First-principles data

| Compound | Symmetry | Method | Result |
|---|---|---|---|
| tetragonal Al$_4$CN$_2$S | I-42m, No. 121 | SevenNet-l3i5 (machine-learned potential) | Hill shear modulus 70.42 GPa; Hill-averaged Young's modulus 183.1 GPa; elastic constant C$_{11}$ 200.1 GPa; elastic constant C$_{12}$ 115.9 GPa; elastic constant C$_{13}$ 131.9 GPa; elastic constant C$_{33}$ 223.3 GPa |
| hexagonal CrMo$_3$C$_2$N$_2$ | P-6m2, No. 187 | MACE-MPA-0 (machine-learned potential) | Hill shear modulus 149.3 GPa; Hill-averaged Young's modulus 396.6 GPa; elastic constant C$_{11}$ 567.9 GPa; elastic constant C$_{12}$ 263.9 GPa; elastic constant C$_{13}$ 282.2 GPa; elastic constant C$_{33}$ 702.8 GPa |
| Pd4In3 | I4/mmm | MACE-MPA-0 (machine-learned potential) | Hill shear modulus 17.78 GPa; Hill-averaged Young's modulus 50.01 GPa; elastic constant C$_{11}$ 96.70 GPa; elastic constant C$_{12}$ 94.62 GPa; elastic constant C$_{13}$ 71.45 GPa; elastic constant C$_{33}$ 135.3 GPa |
| TaMoO5 | P4/nmm | MACE-MPA-0 (machine-learned potential) | Hill shear modulus 34.71 GPa; Hill-averaged Young's modulus 92.60 GPa; elastic constant C$_{11}$ 137.8 GPa; elastic constant C$_{12}$ 80.99 GPa; elastic constant C$_{13}$ 62.00 GPa; elastic constant C$_{33}$ 150.6 GPa |
| cubic hafnium antimonide HfSb | P2$_1$3, No. 198 | PET-OMat-S (machine-learned potential) | Hill shear modulus 43.98 GPa; Hill-averaged Young's modulus 116.1 GPa; elastic constant C$_{11}$ 195.8 GPa; elastic constant C$_{12}$ 62.92 GPa; elastic constant C$_{44}$ 33.17 GPa; VRH Poisson's ratio 0.320 |
| monoclinic MoSn$_3$S$_5$Se$_3$ | Cm, No. 8 | SevenNet-0 (machine-learned potential) | Hill shear modulus 14.12 GPa; Hill-averaged Young's modulus 36.15 GPa; VRH Poisson's ratio 0.280; v$_L$ (polycrystal) 3.141 km/s; transverse acoustic velocity v$_T$ in polycrystalline form 1.736 km/s; Debye temperature Θ$_D$ from the average sound velocity 196.7 K |
| monoclinic Cu$_4$MnSi$_2$S$_7$ | C2, No. 5 | MACE-MPA-0 (machine-learned potential) | Hill shear modulus 30.23 GPa; Hill-averaged Young's modulus 80.48 GPa; VRH Poisson's ratio 0.331; v$_L$ (polycrystal) 5.588 km/s; transverse acoustic velocity v$_T$ in polycrystalline form 2.808 km/s; Debye temperature Θ$_D$ from the average sound velocity 356.1 K |
| rhombohedral CsNaO$_8$BrCl | R3m, No. 160 | MACE-MPA-0+D3(BJ) (machine-learned potential) | Hill shear modulus 5.82 GPa; Hill-averaged Young's modulus 15.03 GPa; elastic constant C$_{11}$ 17.98 GPa; elastic constant C$_{12}$ 6.76 GPa; elastic constant C$_{13}$ 9.71 GPa; elastic constant C$_{33}$ 21.06 GPa |